Calculated properties

Task: estimate the r2SCAN result for BaCaNb2O6 [P4/mmm] (+0.75% uniaxial strain along [100]).
Answer: energy relative to the unstrained cell 0.609 meV/atom and uniaxial stress, positive in tension 2.050 GPa

Task: estimate the LDA result for Ge2CO2 [I-4m2, No. 119] (under biaxial strain of -3% in the (001) plane, other dimensions fixed).
Answer: energy relative to the unstrained cell 25.37 meV/atom and mean in-plane stress, positive in tension -12.75 GPa

Q: What does GFN1-xTB (tight binding) give for Ga5AlAs6 [P3m1, No. 156] (under biaxial strain of +2.4% in the (0001) plane, other dimensions fixed)?
A: The energy relative to the unstrained cell is 10.75 meV/atom and the mean in-plane stress, positive in tension is 2.928 GPa.

Q: What does r2SCAN give for a 2D sheet of BiSbS3 (uniaxial strain ε_yy = -1.5%, y in-plane and ⊥ shortest lattice vector)?
A: The energy relative to the unstrained cell is 1.497 meV/atom and the uniaxial stress, positive in tension is -1.123 N/m.

Q: What does PBEsol give for cubic Y2O3 [Ia-3] (-2% biaxial strain in the (001) plane)?
A: The energy relative to the unstrained cell is 8.454 meV/atom and the mean in-plane stress, positive in tension is -4.617 GPa.

Task: estimate the LDA result for B31 NiSi (biaxial ε_∥ = -2.4%, (010) plane) (remark: doubtful).
Answer: energy relative to the unstrained cell 8.273 meV/atom

Q: What does PET-OMAD-S (machine-learned potential) give for Li3V3S5Se [Cm, No. 8] (biaxial ε_∥ = -0.75%, (001) plane)?
A: The energy relative to the unstrained cell is 0.789 meV/atom and the mean in-plane stress, positive in tension is -1.180 GPa.

Q: What does PBE give for SiO2 [I41/amd] (-2.4% uniaxial strain along [100])?
A: The energy relative to the unstrained cell is 6.814 meV/atom and the uniaxial stress, positive in tension is -10.13 GPa.

Q: What does PBEsol give for Nb3AsP2 [C2] (+0.8% biaxial strain in the (001) plane)?
A: The energy relative to the unstrained cell is 2.575 meV/atom and the mean in-plane stress, positive in tension is 3.449 GPa.

Q: What does Stillinger-Weber (force field) give for ordered Cd0.5Zn0.5S [Ima2, No. 46] (biaxial ε_∥ = -4.5%, (100) plane)?
A: The energy relative to the unstrained cell is 44.24 meV/atom and the mean in-plane stress, positive in tension is -7.637 GPa.

Task: estimate the PET-OMat-S (machine-learned potential) result for ordered Sc0.5Al0.5N [R-3m, No. 166] (biaxial ε_∥ = +2%, (11-20) plane).
Answer: energy relative to the unstrained cell 11.79 meV/atom and mean in-plane stress, positive in tension 9.323 GPa

Task: estimate the PET-MAD-S 1.6 (machine-learned potential) result for Li2In3Sn2Pb [Pmmm] (+1.5% biaxial strain in the (001) plane).
Answer: energy relative to the unstrained cell 2.044 meV/atom and mean in-plane stress, positive in tension 0.880 GPa

Q: What does PET-OMat-S (machine-learned potential) give for Cs2PbSnBr6 [P4/mmm] (+2.4% biaxial strain in the (110) plane, other dimensions held)?
A: The energy relative to the unstrained cell is 6.100 meV/atom and the mean in-plane stress, positive in tension is 0.913 GPa.

Q: What does bond-order (force field) give for ZnTe (biaxial ε_∥ = -2%, (110) plane)?
A: The energy relative to the unstrained cell is 6.283 meV/atom and the mean in-plane stress, positive in tension is -1.812 GPa.

Q: What does PET-MAD-S 1.6 (machine-learned potential) give for ordered Ga0.5Al0.5N [P3m1, No. 156] (ε_[11-20] = -1%, uniaxial)?
A: The energy relative to the unstrained cell is 1.025 meV/atom and the uniaxial stress, positive in tension is -3.125 GPa.

Q: What does PET-OMat-S+D3(BJ) (machine-learned potential) give for Ga3AsSb2 [I-4m2, No. 119] (under biaxial strain of +3% in the (001) plane, other dimensions fixed)?
A: The energy relative to the unstrained cell is 17.42 meV/atom and the mean in-plane stress, positive in tension is 3.231 GPa.

Task: estimate the PBE result for ordered Mg2Si0.5Ge0.5 [R-3m, No. 166] (under biaxial strain of +1.6% in the (0001) plane, other dimensions fixed).
Answer: energy relative to the unstrained cell 4.367 meV/atom and mean in-plane stress, positive in tension 1.981 GPa

Q: What does r2SCAN give for Sr3HfTiO7 [I4mm, No. 107] (under biaxial strain of +2.4% in the (001) plane, other dimensions fixed)?
A: The energy relative to the unstrained cell is 16.48 meV/atom and the mean in-plane stress, positive in tension is 7.746 GPa.

Q: What does SevenNet-l3i5+D3(BJ) (machine-learned potential) give for BiSb3Te6 [R3m, No. 160] (ε_[1-100] = -0.5%, uniaxial)?
A: The energy relative to the unstrained cell is 0.080 meV/atom and the uniaxial stress, positive in tension is -0.159 GPa.

Q: What does rigid-ion Morse (force field) give for BaZnO2 [P3121] (+1.5% biaxial strain in the (0001) plane, other dimensions held)?
A: The energy relative to the unstrained cell is 4.201 meV/atom and the mean in-plane stress, positive in tension is 2.517 GPa.

Task: estimate the PET-OMAD-S (machine-learned potential) result for CdPbSSe [R3m, No. 160] (biaxial ε_∥ = +0.5%, (11-20) plane).
Answer: energy relative to the unstrained cell 0.342 meV/atom and mean in-plane stress, positive in tension 0.444 GPa

Task: estimate the SevenNet-l3i5 (machine-learned potential) result for Zr4Nb2CN5 [Pm] (+1% biaxial strain in the (100) plane).
Answer: energy relative to the unstrained cell 2.946 meV/atom and mean in-plane stress, positive in tension 3.862 GPa

Task: estimate the EAM (force field) result for Pt3NiAl4 [R3, No. 146] (biaxial ε_∥ = +1%, (0001) plane).
Answer: energy relative to the unstrained cell 1.028 meV/atom and mean in-plane stress, positive in tension 1.181 GPa

Q: What does rigid-ion Morse (force field) give for GeSi2O6 [C222] (-1.5% biaxial strain in the (001) plane)?
A: The energy relative to the unstrained cell is 2.772 meV/atom and the mean in-plane stress, positive in tension is -2.000 GPa.

Task: estimate the r2SCAN result for Ba3BPO7 [P63mc, No. 186] (ε_[0001] = -1.5%, uniaxial).
Answer: energy relative to the unstrained cell 1.517 meV/atom and uniaxial stress, positive in tension -1.816 GPa

Q: What does MACE-MPA-0 (machine-learned potential) give for Ag3Cu3Sn2 [Pm] (-1% biaxial strain in the (100) plane)?
A: The energy relative to the unstrained cell is 0.937 meV/atom and the mean in-plane stress, positive in tension is -0.877 GPa.

Q: What does LDA give for KScO2 [R-3m, No. 166] (+3% axial strain along [1-100] at fixed cross-section)?
A: The energy relative to the unstrained cell is 8.686 meV/atom and the uniaxial stress, positive in tension is 6.937 GPa.

Q: What does GFN1-xTB (tight binding) give for a 2D sheet of WTiMoS6 (uniaxial strain ε_yy = -0.5%, y in-plane and ⊥ shortest lattice vector)?
A: The energy relative to the unstrained cell is 0.093 meV/atom and the uniaxial stress, positive in tension is -0.370 N/m.

Q: What does EAM (force field) give for CoAgCu2 [Pmm2] (-1.6% uniaxial strain along [001])?
A: The energy relative to the unstrained cell is 0.819 meV/atom and the uniaxial stress, positive in tension is -1.233 GPa.

Task: estimate the PBE result for Ir2CoNiSi4 [Pm, No. 6] (shear strain of +3.6% between the [001] and [010] directions).
Answer: energy relative to the unstrained cell 5.994 meV/atom and shear stress 3.978 GPa

Q: What does MACE-MPA-0 (machine-learned potential) give for HfWCSi [R3m, No. 160] (ε_[1-100] = +2%, uniaxial)?
A: The energy relative to the unstrained cell is 3.436 meV/atom and the uniaxial stress, positive in tension is 3.877 GPa.

Task: estimate the GFN1-xTB (tight binding) result for ordered Ga0.8Al0.2P0.2As0.8 [R3m, No. 160] (under biaxial strain of +2% in the (0001) plane, other dimensions fixed).
Answer: energy relative to the unstrained cell 7.917 meV/atom and mean in-plane stress, positive in tension 2.627 GPa